Simulation summary

| Compound | System | Method | Remark | Binding energy per atom against free atoms (positive if bound) [eV] |
|---|---|---|---|---|
| Ru_2 supported on Si(100)(2×1)-Cl, two Cl per dimer (one on each dimer atom) | minimum-energy geometry found, adsorbate–surface reaction allowed | HSE06+D3(BJ)//r2SCAN+rVV10 | the same calculation in r2SCAN+rVV10 missed its lab check; may include a change of the surface itself; an atom lies within the surface; it reacts with the surface, and a lower structure may well be missing; the program warned about an electronic state | 4.76 |
| Sb5 on S-deficient monolayer MoS$_2$ (freestanding, one S vacancy per 16 top S sites) | minimum-energy configuration found, non-reacted with the surface | rev-vdW-DF2 | the same calculation in r2SCAN+rVV10 missed its lab check | 2.77 |
| supported Pt_4 cluster on bare m-HfO$_2$(-111) | minimum-energy configuration found, non-reacted with the surface | PBEsol | the same calculation in r2SCAN+rVV10 missed its lab check; the program warned about an electronic state; a cluster changed between flat and heaped in this method | 4.71 |
| tin cluster containing 4 atoms on alpha-cristobalite SiO$_2$(101), single silanol density 4.9 per nm² | minimum-energy configuration found, non-reacted with the surface | PBEsol | the same calculation in r2SCAN+rVV10 missed its lab check; the program warned about an electronic state | 2.63 |